Calculated properties

Compound & Symmetry & System & Theory & Theoretical energy gap [eV] \\
\hline
BeHg$_3$S$_4$ & P-43m, cubic & external pressure of 1 GPa & HSE06 & 1.41 \\
Mg$_4$Sn$_3$S$_7$ & Imm2, orthorhombic & external pressure of 2 GPa & GW (G0W0@r2SCAN) & 0.54 \\
Ag$_2$SiSe$_3$ & Cc, monoclinic & - & DD-PBE0 & 1.05 \\
C$_{16}$H$_{24}$Cl$_2$N$_2$O$_4$ & P-1, triclinic & -2% equibiaxial strain in (001) & r2SCAN+D3(BJ) & 1.82 \\
Hf$_5$Zr$_3$Pt$_2$Cu$_2$ & Cm, monoclinic & external pressure of 6 GPa & r²SCAN & 0.00 \\
Ca$_2$LuCo$_7$P$_3$ & I-4m2, tetragonal & - & BLYP & 0.00 \\
Mg2BeS2Te & Cmc21 & - & HSE06 & 3.95 \\
ScCuAl4Ge2 & R-3m & +2.4% shear strain between [0001] and [11-20] & HSE06 & 0.00 \\